DFT results

4H-carborundum, Si-site W ($\mathrm{W_{Si}}$), 4H polytype, charge 0, spin 1, on the quasi-cubic site of Si, about C3v symmetry, nucleus: C with 3 Si at 1.87 to 1.88 Å and 1 W at 2.07 Å, 2.07 Å from the atom with the most spin | DD-PBE0 on HSE06 geometries | isotropic ¹³C hyperfine coupling a: -14.3 MHz | axial ¹³C hyperfine coupling b (A∥ = a + 2b): -0.25 MHz | net spin on the atom (in its Voronoi cell): 0.056 electrons